Compound & Symmetry & System & Method & Remark & Result \\
\hline
MgPb$_{4}$SSe$_{4}$ & I4/m & pressure: 1.5 GPa & PBEsol & - & direction-averaged hole mass m$_{h}$ (harmonic mean) 0.165 mₑ \\
MnFe$_{3}$Se$_{4}$ & P$\bar{4}$2m & - & HSE06 & doubtful & theoretical E$_{g}$ 2.17 eV \\